{"formula": "Hg₂Sb₂Te₅", "sg": "P-3m1", "case": "P-3m1 order with 43% unlike pairs", "xc": "PBE+D3(BJ)", "near-Fermi-level density of states (DOS, window half-width ≈ 0.4 eV) [states/eV per atom]": 0.418}